compound	symmetry	case	theory	D(E) averaged from about 0.4 eV below to about 0.4 eV above E$_F$ [states/eV per atom]
hexagonal PdNiSi	P$\bar{6}$2m	germanium atom occupying a silicon lattice site (next to 3 Ni and 6 Pd), 11.1% Ge	SCAN	0.266